| compound | symmetry | system | method | result |
|---|---|---|---|---|
| In3Ga2Sb5 | I-4m2 | (100) surface, 4.5 Å film | r2SCAN | mean nearest-neighbour distance 2.697 Å; distance between the top and bottom atomic planes of the slab 3.155 Å; shortest interatomic contact 2.609 Å |
| MgHg2Zn2Te5 | R3m | (11-20) surface, 6.7 Å film | HSE06 | mean nearest-neighbour distance 2.683 Å; distance between the top and bottom atomic planes of the slab 5.090 Å; shortest interatomic contact 2.596 Å |
| PdZn$_3$ (1 0 0) | I4/mmm | 3.8 Å thin film | PBEsol | mean nearest-neighbour distance 2.547 Å; distance between the top and bottom atomic planes of the slab 3.227 Å; shortest interatomic contact 2.522 Å |
| Au$_2$Ag$_3$In$_2$ (0 0 1) | C2/m | 13.1 Å thin film | r2SCAN | mean nearest-neighbour distance 2.893 Å; distance between the top and bottom atomic planes of the slab 12.32 Å; shortest interatomic contact 2.874 Å |
| Sc$_4$TiAs$_5$ | - | (100)-oriented film, ~8 Å slab cut parallel to {310} of the cubic parent structure, with Lu occupying the outermost Sc sites | PBEsol | mean nearest-neighbour distance 2.581 Å; thickness d from the bottommost to the topmost atom 8.102 Å; distance from a substituted site to the nearest host atom in the film 2.650 Å |
| Pb$_2$Sn$_2$HgS$_5$ (0 1 0) | Cm | 6.2 Å thin film | HSE06 | mean nearest-neighbour distance 2.524 Å; distance between the top and bottom atomic planes of the slab 5.775 Å; shortest interatomic contact 2.302 Å |
| MnAu2Ag | I-4m2 | (100) surface, 6.0 Å film | r2SCAN | mean nearest-neighbour distance 2.811 Å; distance between the top and bottom atomic planes of the slab 4.067 Å; shortest interatomic contact 2.775 Å |
| CaMg2Ir | Cmcm | (110) surface, 11.7 Å film | r2SCAN | mean nearest-neighbour distance 2.708 Å; distance between the top and bottom atomic planes of the slab 10.50 Å; shortest interatomic contact 2.579 Å |